First-principles data

cristobalite-like GeSe2 in I-42d, interstitial Li | HSE06 hybrid DFT (remark: this charge state isn't settled) | Li–Se nearest-neighbour bond length for charge -1: 2.53 Å
α-cristobalite SiO2(101) with 4.9 single silanols per nm², reaction O-H* + SnCl4 → O-SnCl3* + HCl (first ligand exchange), 1.63 nm² cell | transition-state theory on rev-vdW-DF2//r²SCAN+rVV10 (remark: r2SCAN+rVV10 missed its lab check on barriers; the products lie above the transition state) | log10(k/s⁻¹) from the adsorbed state at 300 °C: 5.0 | log10(k/s⁻¹) from the adsorbed state at 400 °C: 6.1
Cu2O in Pn-3m, Zn on Cu's site, net spin 0 μB at charge +1 and 1 μB at charge 0 | HSE06 hybrid DFT | total mass-weighted distortion ΔQ (+1/0): 6.25 amu^½ Å | peak atomic displacement for the +1/0 charge-state pair: 0.55 Å
reactant complex of the gas-phase abstraction Rh(C2H4)2(acac) + Cl → Rh(CH3C(O)CHC(CH2)O)(C2H4)2 + HCl, doublet; acac: acetylacetonate | ωB97X-D3(BJ) | C-H internuclear distance for the bond broken in going from reactants to products: 1.10 Å | Mayer bond order of the reaction's scissile C–H bond: 0.95 | distance between the Cl and H atoms that become bonded in the reaction: 4.32 Å | Mayer bond order of the Cl–H bond formed in the reaction: 0.00
amorphous In-Ga-Zn oxide (In:Ga:Zn = 2:3:1), Zn atom (bonded to 4 O; to 5 O without the defect; 3.85 Å from the defect) at an O vacancy (charge +2; the missing O was bonded to 1 In and 2 Ga; nearest metals Ga at 2.2 Å, In at 2.2 Å, Ga at 2.8 Å, Zn at 3.0 Å and In at 3.1 Å) | HSE06 on r²SCAN geometries (remark: such values missed their lab check; a learned potential made the glass) | zinc-67 quadrupolar coupling C_Q: 27.2 MHz
the reaction HN(CH3)2* → N(CH3)2* + H* on Si/Ti-terminated Ti5Si3(0001) | optB88-vdW//rev-vdW-DF2 (remark: the same calculation in rev-vdW-DF2 missed its lab check; the program warned about an electronic state) | transition-state energy relative to the adsorbed reactant: 0.78 eV | apparent activation energy relative to the gas-phase reactant: -0.68 eV
GaN in P63mc, interstitial O at the threading edge (a-type) dislocation, Burgers vector 1/3⟨11-20⟩, line along [0001], glide plane (1-100), core structure: 8 ring, one defect per 10.4 Å of line | r2SCAN meta-GGA | shortest interatomic distance to O at the core in charge state 0: 1.84 Å | Löwdin atomic charge of O at the dislocation core (defect charge state 0): -0.70 e | core-centre distance of the minimum-energy site, charge 0: 3.1 Å | percentage excess in Voronoi volume, in the pristine core, at its preferred site in charge state 0: -1.7 %
reaction Rh(MeCp)(chd)(g) + 11/2 O3(g) → Rh(s) + C6H6(g) + 6 CO2(g) + 9/2 H2O(g), chd: 1,3-cyclohexadiene | RPBE//rev-vdW-DF2 (remark: this method missed its lab check, putting depositions too far uphill) | ΔE_elec of reaction: -42.57 eV | reaction free energy ΔG(T = 200 °C, pi = 1 bar for each gas): -45.72 eV | reaction free energy ΔG(T = 300 °C, pi = 1 bar for each gas): -46.42 eV | reaction free energy ΔG(T = 400 °C, pi = 1 bar for each gas): -47.11 eV
RhAl in Pm-3m, I trapped at a vacancy of Rh, I next to 8 Al and 6 Rh | r²SCAN+rVV10 on rescaled r²SCAN geometries (remark: not checked against measurements; the small cell strains the interstitial, raising its energy) | interstitial I–vacancy binding energy without zero-point correction (positive = attractive): 6.62 eV | Eb(I–vacancy) for interstitial I (positive = bound, incl. r²SCAN ZPE): 6.64 eV
beta-Si3N4 in P63/m, Si on N's site next to Ti on Si's site, charge +2, spin 3/2, on the N site with 3 Si at a mean 1.74 Å, about Cs symmetry, nucleus: Ti with 5 N at 2.34 to 2.75 Å and 3 Si at 2.56 to 2.66 Å, part of the defect and with the most spin | r²SCAN on HSE06 geometries (remark: not checked against measurements; the ground state is unsure) | ⁴⁷Ti QCC: -26.1 MHz
a-InGaZnO4 surface at a coverage of 6.9 OH/nm², band of the symmetric Sn-C stretch of CH3 bonded to Sn (one mode per cell) at the reacting site before the step O-SnMe3* + H2O → O-SnMe2(OH)* + CH4 (earlier: SnMe4 binds at O-H and loses Me as CH4), 1.2 nm² surface cell | rev-vdW-DF2 (remark: not checked against measurements; one small patch, and a learned potential made the glass) | surface-normal component of the infrared intensity per cell: 2.4 km/mol
surface reaction HfF3_ads → HfF2_ads + F_ads on HfN(100), Hf/N termination | r²SCAN+rVV10//rev-vdW-DF2 (remark: this method puts whole depositions too far uphill) | reaction energy at infinite separation of the adsorbed species: 0.23 eV
rutile SnO2 in P42/mnm, Sb on Sn's site next to Zn on Sn's site, charge 0, spin 1/2, about Cs symmetry, nucleus: Sn with 6 O at 1.99 to 2.16 Å, 2.16 Å from the atom with the most spin | DD-PBE0 on HSE06 geometries | Voronoi atomic spin population ρ: -0.006 electrons
amorphous Al3O3N, reaction Al-N + NH3 → Al-NH2 + H-N of one molecule with one Al-N bond, at one 1.88 Å bond picked for a low transition state and for a low product, with the attacked Al bonded to 4 O and 1 N, and the leaving N to 4 Al at angles of 89°, 109° and 110° to the bond | r²SCAN on r²SCAN+rVV10 geometries (remark: the same calculation in r2SCAN+rVV10 missed its lab check on reaction energies; a learned potential made the glass; other bonds change too; the search is unsure in glasses with a metal; the attacked bond doesn't fully break) | reaction energy relative to the gas-phase molecule and the pristine glass (negative = exothermic): -0.71 eV
Si dangling bond (backed by two Si and one O) with added F near the interface of Al-doped HfO2/SiO2 on Si(001), bottom interface Si(001)/SiO2, no. 4, 0.5 Å on the Si side | HSE06 hybrid DFT (remark: one site in one model; shallow levels aren't counted; a lower structure may be missing) | stable defect charge state q from VBM to CBM of Si: 0.00 e
4H-silicon carbide, C_Si-Mg_Si associate, Si_h–Si_k site pair, M(q = +1) = 3 μ_B, M(q = 0) = 2 μ_B | HISS + one-dimensional multiphonon theory with HSE06 coupling (remark: the spin is unsure; such values missed their lab check badly, and real capture can be far faster) | direct MPE hole capture cross section at 300 K (initial charge 0): 3e-15 cm²